{"formula": "cubic Ir", "sg": "Fm3̄m", "case": "free-standing (100) slab, 0.77 nm thick,, 4 monolayers", "xc": "RPBE on rescaled r2SCAN geometries", "remark": "not checked against measurements", "energy per atom relative to the bulk crystal at 0 K [eV atom⁻¹]": 0.635, "energy relative to bulk, normalised to the nominal surface area (T = 0 K) [J/m²]": 2.69}
{"formula": "cubic AlNi", "sg": "Pm3̄m", "case": "free-standing (100) slab, 0.43 nm thick,, 3 atomic layers, symmetric Al termination", "xc": "PBEsol on rescaled r2SCAN geometries", "remark": "not checked against measurements", "E − E_bulk per atom (0 K, μ of excess atoms set to that of metallic Al) [eV atom⁻¹]": 0.495, "nominal-area surface energy γ (0 K, excess atoms at the chemical potential of bulk Al metal) [J/m²]": 1.45}
{"formula": "hexagonal Ru", "sg": "P6₃/mmc", "case": "free-standing (0001) slab, 2.35 nm thick,, 11 monolayers", "xc": "DFT (r2SCAN)", "remark": "not checked against measurements", "energy per atom relative to the bulk crystal at 0 K [eV atom⁻¹]": 0.204, "energy relative to bulk, normalised to the nominal surface area (T = 0 K) [J/m²]": 2.83}
{"formula": "hexagonal VSi₂", "sg": "P6₂22", "case": "free-standing (101̄0) slab, 0.74 nm thick,, 11 atomic planes thick, silicon outermost on each side, initially 0.64 Å from the silicon plane beneath", "xc": "DFT (r2SCAN)", "remark": "not checked against measurements", "energy per atom relative to the bulk crystal at 0 K (excess atoms referenced to diamond-structure Si) [eV atom⁻¹]": 0.437, "0 K surface excess energy per nominal area with a diamond-cubic silicon reservoir for off-stoichiometric atoms [J/m²]": 2.08}
{"formula": "hexagonal Os", "sg": "P6₃/mmc", "case": "free-standing (0001) slab, 0.65 nm thick,, 3 monolayers", "xc": "PBEsol on rescaled r2SCAN geometries", "remark": "not checked against measurements", "energy per atom relative to the bulk crystal at 0 K [eV atom⁻¹]": 0.870, "energy relative to bulk, normalised to the nominal surface area (T = 0 K) [J/m²]": 3.24}
{"formula": "tetragonal TaAs", "sg": "I4₁md", "case": "free-standing (112) slab, 0.45 nm thick,, Ta-terminated upper face, dissimilar lower face, 4 atomic layers", "xc": "DFT (r2SCAN)", "remark": "not checked against measurements", "energy per atom relative to the bulk crystal at 0 K [eV atom⁻¹]": 0.682, "energy relative to bulk, normalised to the nominal surface area (T = 0 K) [J/m²]": 1.41}
{"formula": "cubic Au", "sg": "Fm3̄m", "case": "free-standing (110) slab, 3.06 nm thick,, 21 monolayers", "xc": "PBEsol on rescaled r2SCAN geometries", "remark": "not checked against measurements", "energy per atom relative to the bulk crystal at 0 K [eV atom⁻¹]": 0.086, "energy relative to bulk, normalised to the nominal surface area (T = 0 K) [J/m²]": 1.23}
{"formula": "Pt", "sg": "Fm-3m", "case": "free-standing 1.25 nm diameter [111] nanowire, 55 atoms per repeat", "xc": "r2SCAN on rescaled PBEsol geometries", "remark": "not checked against measurements", "energy per atom relative to the bulk crystal at 0 K [eV atom⁻¹]": 0.634, "energy relative to bulk, normalised to the nominal surface area (T = 0 K) [J/m²]": 2.08}
{"formula": "Al3Ti", "sg": "I4/mmm", "case": "free-standing 0.79 nm thick (101) film, D022 structure, 9 atomic layers, both faces Al-terminated and cut 0.87 Å above the next Al layer", "xc": "DFT (r2SCAN)", "remark": "not checked against measurements", "E − E_bulk per atom (0 K, μ of excess atoms set to that of metallic Al) [eV atom⁻¹]": 0.413, "nominal-area surface energy γ (0 K, excess atoms at the chemical potential of bulk Al metal) [J/m²]": 1.66}
{"formula": "cubic TiN", "sg": "Fm3̄m", "case": "free-standing [111] NW (diameter 0.79 nm), modeled as a periodic Ti₁₉N₁₉ cell of 38 atoms", "xc": "PBEsol on rescaled r2SCAN geometries", "remark": "not checked against measurements", "energy per atom relative to the bulk crystal at 0 K [eV atom⁻¹]": 0.958, "energy relative to bulk, normalised to the nominal surface area (T = 0 K) [J/m²]": 3.24}
{"formula": "cubic Rh", "sg": "Fm3̄m", "case": "free-standing [100] NW (diameter 0.43 nm), 4-atom repeat unit", "xc": "DFT (r2SCAN)", "remark": "not checked against measurements; magnetic here, unlike the bulk, perhaps spuriously", "energy per atom relative to the bulk crystal at 0 K [eV atom⁻¹]": 2.227, "energy relative to bulk, normalised to the nominal surface area (T = 0 K) [J/m²]": 2.78}
{"formula": "NbSi2", "sg": "P6222", "case": "free-standing 0.88 nm thick (0001) film, 4 atomic layers", "xc": "DFT (r2SCAN)", "remark": "not checked against measurements", "energy per atom relative to the bulk crystal at 0 K [eV atom⁻¹]": 0.490, "energy relative to bulk, normalised to the nominal surface area (T = 0 K) [J/m²]": 2.36}